DFT results

## Ni$_5$Pt (Amm2)
r2SCAN meta-GGA results
N_3d(E$_F$) of Ni in states/(eV·Ni atom): 1.32
N_5d(E$_F$) of Pt in states/(eV·Pt atom): 0.49

## Al$_2$Cu$_4$Sr$_3$ (C2/m)
r2SCAN meta-GGA results
N_4d(E$_F$) of Sr in states/(eV·Sr atom): 0.51
N_3d(E$_F$) of Cu in states/(eV·Cu atom): 0.11
N_3p(E$_F$) of Al in states/(eV·Al atom): 0.76

## Al$_2$InMgSr (Imm2)
r2SCAN meta-GGA results
N_4d(E$_F$) of Sr in states/(eV·Sr atom): 0.33
N_5s(E$_F$) of In in states/(eV·In atom): 0.020
N_5p(E$_F$) of In in states/(eV·In atom): 0.31
N_3p(E$_F$) of Al in states/(eV·Al atom): 0.21

## NiSi$_2$V$_2$ (C2/m)
r2SCAN meta-GGA results
N_3d(E$_F$) of V in states/(eV·V atom): 0.54
N_3d(E$_F$) of Ni in states/(eV·Ni atom): 0.17
N_3p(E$_F$) of Si in states/(eV·Si atom): 0.051

## In$_6$MgZr$_5$ (C2/m)
r2SCAN meta-GGA results
N_4d(E$_F$) of Zr in states/(eV·Zr atom): 0.90
N_5s(E$_F$) of In in states/(eV·In atom): 0.023
N_5p(E$_F$) of In in states/(eV·In atom): 0.16

## MgSrZn$_{17}$ (R3m)
r2SCAN meta-GGA results
N_4d(E$_F$) of Sr in states/(eV·Sr atom): 0.79
N_3d(E$_F$) of Zn in states/(eV·Zn atom): 0.007

## Sc2RhZn (Fm-3m)
r2SCAN meta-GGA results
N_3d(E$_F$) of Sc in states/(eV·Sc atom): 0.61
N_4d(E$_F$) of Rh in states/(eV·Rh atom): 0.30
N_3d(E$_F$) of Zn in states/(eV·Zn atom): 0.015

## Ta$_{14}$W (P4$_2$/mnm)
r2SCAN meta-GGA results
N_5d(E$_F$) of Ta in states/(eV·Ta atom): 0.56
N_5d(E$_F$) of W in states/(eV·W atom): 0.30

## CaCu$_9$In$_2$ (R$\bar{3}$m)
r2SCAN meta-GGA results
N_3d(E$_F$) of Ca in states/(eV·Ca atom): 0.33
N_3d(E$_F$) of Cu in states/(eV·Cu atom): 0.087
N_5s(E$_F$) of In in states/(eV·In atom): 0.077
N_5p(E$_F$) of In in states/(eV·In atom): 0.54

## NSbSc$_2$ (P4/nmm)
r2SCAN meta-GGA results
N_3d(E$_F$) of Sc in states/(eV·Sc atom): 0.11
N_5s(E$_F$) of Sb in states/(eV·Sb atom): 0.002
N_5p(E$_F$) of Sb in states/(eV·Sb atom): 0.13
N_2p(E$_F$) of N in states/(eV·N atom): 0.032

## N$_8$Sc$_5$Ti$_3$ (R$\bar{3}$m)
r2SCAN meta-GGA results
N_3d(E$_F$) of Sc in states/(eV·Sc atom): 0.24
N_3d(E$_F$) of Ti in states/(eV·Ti atom): 0.80
N_2p(E$_F$) of N in states/(eV·N atom): 0.081

## NiPt$_2$Sr$_2$ (Immm)
r2SCAN meta-GGA results
N_4d(E$_F$) of Sr in states/(eV·Sr atom): 0.21
N_3d(E$_F$) of Ni in states/(eV·Ni atom): 0.85
N_5d(E$_F$) of Pt in states/(eV·Pt atom): 0.25

## FePt3 (Cmmm)
r2SCAN meta-GGA results
N_3d(E$_F$) of Fe in states/(eV·Fe atom): 0.83
N_5d(E$_F$) of Pt in states/(eV·Pt atom): 0.54

## As$_2$Bi$_3$Sc$_6$Te (C2/m)
r2SCAN meta-GGA results
N_3d(E$_F$) of Sc in states/(eV·Sc atom): 0.45
N_6s(E$_F$) of Bi in states/(eV·Bi atom): 0.002
N_6p(E$_F$) of Bi in states/(eV·Bi atom): 0.099
N_4s(E$_F$) of As in states/(eV·As atom): 0.002
N_4p(E$_F$) of As in states/(eV·As atom): 0.047
N_5s(E$_F$) of Te in states/(eV·Te atom): 0.003

## BaRh2Ge2 (Fddd)
r2SCAN meta-GGA results
N_5d(E$_F$) of Ba in states/(eV·Ba atom): 0.43
N_4d(E$_F$) of Rh in states/(eV·Rh atom): 0.65
N_4s(E$_F$) of Ge in states/(eV·Ge atom): 0.041
N_4p(E$_F$) of Ge in states/(eV·Ge atom): 0.38

## Ca$_2$Pd$_4$Sn$_3$Zn (P$\bar{4}$m2)
r2SCAN meta-GGA results
N_3d(E$_F$) of Ca in states/(eV·Ca atom): 0.39
N_4d(E$_F$) of Pd in states/(eV·Pd atom): 0.24
N_3d(E$_F$) of Zn in states/(eV·Zn atom): 0.007
N_5s(E$_F$) of Sn in states/(eV·Sn atom): 0.051
N_5p(E$_F$) of Sn in states/(eV·Sn atom): 0.64

## Sn$_5$Sr (Immm)
r2SCAN meta-GGA results
N_4d(E$_F$) of Sr in states/(eV·Sr atom): 0.28
N_5s(E$_F$) of Sn in states/(eV·Sn atom): 0.068
N_5p(E$_F$) of Sn in states/(eV·Sn atom): 0.34

## Au$_3$Ba$_2$Bi$_4$In (P$\bar{4}$m2)
r2SCAN+rVV10 results
N_5d(E$_F$) of Ba in states/(eV·Ba atom): 0.22
N_5d(E$_F$) of Au in states/(eV·Au atom): 0.091
N_5s(E$_F$) of In in states/(eV·In atom): 0.15
N_5p(E$_F$) of In in states/(eV·In atom): 0.20
N_6s(E$_F$) of Bi in states/(eV·Bi atom): 0.027
N_6p(E$_F$) of Bi in states/(eV·Bi atom): 0.38

## AuIn$_4$PtY$_2$ (Amm2)
r2SCAN meta-GGA results
N_4d(E$_F$) of Y in states/(eV·Y atom): 0.47
N_5d(E$_F$) of Pt in states/(eV·Pt atom): 0.13
N_5d(E$_F$) of Au in states/(eV·Au atom): 0.054
N_5s(E$_F$) of In in states/(eV·In atom): 0.017
N_5p(E$_F$) of In in states/(eV·In atom): 0.18

## NTiV$_2$ (P4/nmm)
r2SCAN meta-GGA results
N_3d(E$_F$) of Ti in states/(eV·Ti atom): 0.57
N_3d(E$_F$) of V in states/(eV·V atom): 0.79
N_2p(E$_F$) of N in states/(eV·N atom): 0.067

## NbO$_{12}$Sc$_6$ (R$\bar{3}$)
r2SCAN meta-GGA results
N_3d(E$_F$) of Sc in states/(eV·Sc atom): 0.043
N_4d(E$_F$) of Nb in states/(eV·Nb atom): 0.034
N_2p(E$_F$) of O in states/(eV·O atom): 0.65

## Al$_3$C$_3$Sc$_2$Ti$_4$ (C2/c)
r2SCAN meta-GGA results
N_3d(E$_F$) of Sc in states/(eV·Sc atom): 0.49
N_3d(E$_F$) of Ti in states/(eV·Ti atom): 0.65
N_3p(E$_F$) of Al in states/(eV·Al atom): 0.15
N_2p(E$_F$) of C in states/(eV·C atom): 0.058

## IrMn$_8$Mo$_3$ (P3m1)
r2SCAN meta-GGA results
N_4d(E$_F$) of Mo in states/(eV·Mo atom): 0.96
N_3d(E$_F$) of Mn in states/(eV·Mn atom): 0.69
N_5d(E$_F$) of Ir in states/(eV·Ir atom): 0.61

## La2Co3Ru (Cm)
r2SCAN meta-GGA results
N_5d(E$_F$) of La in states/(eV·La atom): 0.42
N_4f(E$_F$) of La in states/(eV·La atom): 0.089
N_3d(E$_F$) of Co in states/(eV·Co atom): 0.70
N_4d(E$_F$) of Ru in states/(eV·Ru atom): 0.61

## MgRhSr (I4/mmm)
r2SCAN meta-GGA results
N_4d(E$_F$) of Sr in states/(eV·Sr atom): 0.48
N_4d(E$_F$) of Rh in states/(eV·Rh atom): 0.35

## InMg$_4$Sn$_3$Sr$_2$ (P$\bar{4}$m2)
r2SCAN meta-GGA results
N_4d(E$_F$) of Sr in states/(eV·Sr atom): 0.18
N_5s(E$_F$) of In in states/(eV·In atom): 0.099
N_5p(E$_F$) of In in states/(eV·In atom): 0.35
N_5s(E$_F$) of Sn in states/(eV·Sn atom): 0.018
N_5p(E$_F$) of Sn in states/(eV·Sn atom): 0.38

## Ni$_3$RhSe$_4$ (P$\bar{4}$3m)
r2SCAN meta-GGA results
N_3d(E$_F$) of Ni in states/(eV·Ni atom): 0.78
N_4d(E$_F$) of Rh in states/(eV·Rh atom): 1.00
N_4p(E$_F$) of Se in states/(eV·Se atom): 0.56

## Co$_2$PtY$_5$ (I4/mcm)
r2SCAN meta-GGA results
N_4d(E$_F$) of Y in states/(eV·Y atom): 0.81
N_3d(E$_F$) of Co in states/(eV·Co atom): 0.55
N_5d(E$_F$) of Pt in states/(eV·Pt atom): 0.093

## Rh2CrSb (I4/mmm)
r2SCAN meta-GGA results
N_4d(E$_F$) of Rh in states/(eV·Rh atom): 0.63
N_3d(E$_F$) of Cr in states/(eV·Cr atom): 0.79
N_5s(E$_F$) of Sb in states/(eV·Sb atom): 0.007
N_5p(E$_F$) of Sb in states/(eV·Sb atom): 0.12

## Ni3C (P6322)
r2SCAN meta-GGA results
N_3d(E$_F$) of Ni in states/(eV·Ni atom): 0.62
N_2p(E$_F$) of C in states/(eV·C atom): 0.25

## AsF$_6$Hg$_2$ (C2/m)
r2SCAN+rVV10 results
N_5d(E$_F$) of Hg in states/(eV·Hg atom): 0.005
N_4s(E$_F$) of As in states/(eV·As atom): 0.00
N_4p(E$_F$) of As in states/(eV·As atom): 0.002
N_2p(E$_F$) of F in states/(eV·F atom): 0.003

## Bi$_2$In$_5$Sn (Pbam)
r2SCAN+rVV10 results
N_5s(E$_F$) of In in states/(eV·In atom): 0.13
N_5p(E$_F$) of In in states/(eV·In atom): 0.25
N_5s(E$_F$) of Sn in states/(eV·Sn atom): 0.072
N_5p(E$_F$) of Sn in states/(eV·Sn atom): 0.39
N_6s(E$_F$) of Bi in states/(eV·Bi atom): 0.040
N_6p(E$_F$) of Bi in states/(eV·Bi atom): 0.47